DFT results

## SbAsSe3 in P21/m, (113) slab, outermost layer Se, subsurface SbAsSe, Se and Se
r2SCAN+rVV10 results
γ_surf: 0.19 J/m2